DFT results

BN [F-43m], Mn on B's site, charge +1, spin 1/2, about D2d symmetry, nucleus: N with 3 B at 1.55 to 1.57 Å and 1 Mn at 1.75 Å, 1.75 Å from the atom with the most spin, mean of 4 alike / PBEsol on HSE06 geometries (remark: not a gapped ground state in this method; the sign means little, as η is near 1) / quadrupole coupling eQVzz/h of ¹⁴N: -0.13 MHz
wurtzite GaN, F<sub>i</sub>–Li<sub>Ga</sub> pair, charge -2, spin 1/2, about Cs symmetry, nucleus: N with 3 Ga at 1.88 to 1.93 Å, with the most spin / r²SCAN on HSE06 geometries / quadrupole coupling eQVzz/h of ¹⁴N: 3.60 MHz / net spin on the atom (in its Voronoi cell): 0.781 electrons
beta-Si<sub>3</sub>N<sub>4</sub>, Ti<sub>Si</sub>–P<sub>Si</sub> pair, charge 0, spin 1/2, about C1 symmetry, nucleus: N with 3 Si at 1.74 to 1.76 Å, 3.16 Å from the atom with the most spin / r²SCAN on HSE06 geometries / quadrupole coupling eQVzz/h of ¹⁴N: -2.27 MHz / net spin on the atom (in its Voronoi cell): 0.019 electrons
wurtzite AlN, Si<sub>Al</sub>–Hf<sub>Al</sub> pair, charge -1, spin 1/2, about Cs symmetry, nucleus: N with 1 Si at 1.87 Å and 3 Al at 1.90 to 1.92 Å, 3.95 Å from the atom with the most spin, mean of 2 alike / r²SCAN on HSE06 geometries / quadrupole coupling eQVzz/h of ¹⁴N: 1.03 MHz / net spin on the atom (in its Voronoi cell): 0.025 electrons